Calculated properties

At the PBEsol level, UNi4Zn (space group F-43m) shows a density of states within about 0.2 eV of the Fermi energy of 0.966 states/eV per atom. According to PBEsol, Zr4NiGaN2 (space group P-6m2) has a density of states within about 0.2 eV of the Fermi energy of 0.682 states/eV per atom. According to r²SCAN, Nb3MoAs6 (space group Cm) (at 6 GPa) has a density of states within about 0.2 eV of the Fermi energy of 0.328 states/eV per atom. At the PBEsol level, La2Ni4Sb2CN (space group C2/m) (-1.5% uniaxial strain along [010]) shows a density of states within about 0.2 eV of the Fermi energy of 0.734 states/eV per atom, a strain energy of 1.114 meV per atom and a uniaxial stress (tension positive) of -1.502 GPa. At the PBEsol level, Pt3Mn4 (space group R3) (at 15 GPa) (remark: not the ground state; doubtful: the cells may be in different spin or electronic states, so their differences needn't come from the stated change) shows a density of states within about 0.2 eV of the Fermi energy of 1.253 states/eV per atom, a max. atomic spin moment ms of 1.520 μB and a spin polarisation in the vicinity of the Fermi level of 3.76 %. At the r²SCAN level, InAgTeSe (space group P2/m) (on the lattice of YAgTeSe) shows a density of states within about 0.2 eV of the Fermi energy of 0.073 states/eV per atom. According to PBEsol, BaCa2Al (space group Cmcm) has a density of states within about 0.2 eV of the Fermi energy of 1.103 states/eV per atom, an arithmetic mean of the Voigt and Reuss shear moduli of 9.90 GPa, a Young's modulus (Voigt–Reuss–Hill average) of 25.62 GPa, a Poisson's ratio (Hill) of 0.293, a polycrystalline P-wave velocity of 3.563 km s⁻¹ and a shear sound speed (polycrystalline) of 1.926 km s⁻¹. At the PBEsol level, SrNi2Sb2 (space group I4/mmm) shows a density of states within about 0.2 eV of the Fermi energy of 0.490 states/eV per atom. At the PBEsol level, LuV2 (space group P6/mmm) shows a density of states within about 0.2 eV of the Fermi energy of 1.211 states/eV per atom, a mean Fermi speed of 2.503 10⁵ m/s, an arithmetic mean of the Voigt and Reuss shear moduli of 37.08 GPa, a Young's modulus (Voigt–Reuss–Hill average) of 100.4 GPa, a C11 of 181.1 GPa and a C12 of 92.70 GPa. At the r²SCAN level, Mo2Cr2C3 (space group C2/m) (+0.75% uniaxial strain along [010]) shows a density of states within about 0.2 eV of the Fermi energy of 0.663 states/eV per atom, a strain energy of 0.667 meV per atom and a uniaxial stress (tension positive) of 2.426 GPa. According to LDA, PtRhNiAl3 (space group P4mm) (+2.4% uniaxial strain along [110], other dimensions held) has a density of states within about 0.2 eV of the Fermi energy of 0.402 states/eV per atom. According to r²SCAN+D3(BJ)-ATM+SOC, Ba3ZnAlSn2 (space group Imm2) has a density of states within about 0.2 eV of the Fermi energy of 0.537 states/eV per atom. According to LDA, HfZrMoSe6 (space group R3) has a density of states within about 0.2 eV of the Fermi energy of 0.621 states/eV per atom, a max. atomic spin moment ms of 0.000 μB and a spin polarisation in the vicinity of the Fermi level of 14.77 %. At the LDA (VWN) level, VCuIn2 (space group P4/mmm) shows a density of states within about 0.2 eV of the Fermi energy of 0.611 states/eV per atom and a mean Fermi speed of 2.782 10⁵ m/s. According to PBEsol, TiAl2 (space group Cmcm) has a density of states within about 0.2 eV of the Fermi energy of 0.723 states/eV per atom. According to rev-vdW-DF2, Ga2B2N3As (space group P3m1) (at 2 GPa) has a density of states within about 0.2 eV of the Fermi energy of 0.211 states/eV per atom.